| Crystal | Symmetry | Method | Mean longitudinal optical phonon energy [meV] |
|---|---|---|---|
| InGa3As4 | P-43m | r2SCAN+rVV10 and r2SCAN | 33 |
| monoclinic HoTaO4 | P2/c | r²SCAN | 71 |
| trigonal ordered W0.25Mo0.75Te0.5Se1.5 | P3m1 | r2SCAN+rVV10 and r2SCAN | 32 |
| hexagonal ZnWN2 | P6_3/mmc | r²SCAN | 31 |